Crystal  Space group  Functional  Shear modulus [GPa]  Young's modulus E [GPa]
BeCN2  I-42d  r2SCAN meta-GGA  55  143
PdAuRe2N4  Pm  r2SCAN meta-GGA  112  294
CuSn2As3  I-4m2  r2SCAN+rVV10  27  70
BaPdSi  P2_13  r2SCAN meta-GGA  27  70
AlNb3O6  P6322  r2SCAN meta-GGA  132  319
CaPbMgI6  P312  r2SCAN+rVV10  8  20
Au4AlS2  P-3  r2SCAN meta-GGA  20  57
HgInAsSe  R3m  r2SCAN+rVV10  21  55
Ca2AsI  R-3m  r2SCAN+rVV10  23  57
YNi2Cu3  Imm2  DFT (PBEsol)  58  153
Mg2Cu3Ge  P6_3/mmc  r2SCAN meta-GGA  62  155
CsLi2TlSiO4  Ima2  DFT (PBEsol)  25  64
ThCoNiGa2  P4/nmm  DFT-LDA  39  109
half-Heusler lithium zinc arsenide  -  r2SCAN+rVV10  48  115
Ba5AgSi2O  I4/mcm  r2SCAN+rVV10  11  30
Ca33Mn4GeO38  R3  r2SCAN+U  74  182
Sc2Nb2N5H  C2  r2SCAN meta-GGA  144  351
Ti2TaC3  P4/nmm  r2SCAN meta-GGA  216  518
Y2HfS5  Pnma  r2SCAN+rVV10  52  131
Ag5Sb  Pmmn  r2SCAN meta-GGA  22  60
alpha-ditantalum carbide  -  r2SCAN meta-GGA  149  377
La3MnSi5  Imma  r2SCAN meta-GGA  52  129
WO3 (tungstia)  R3c  r2SCAN+U  21  56
Zr8Ge3Si12P  Pmm2  r2SCAN meta-GGA  82  203
SrAlSi  P-6m2  r2SCAN meta-GGA  43  102
In2S3  R-3c  DFT (PBEsol)  25  68
Rb4W4O13  Cmcm  r2SCAN meta-GGA  55  142
La3AsS3  P2_13  r2SCAN meta-GGA  39  99
YbPdInGa  Pnma  r2SCAN meta-GGA  33  87
Mg5In2Ga4O8(PO4)4  C2/m  r2SCAN meta-GGA  71  181
Ba2IrTaO6  Fm-3m  DFT (PBEsol)  93  241
alpha-CaAlF5  C2/c  r2SCAN meta-GGA  40  105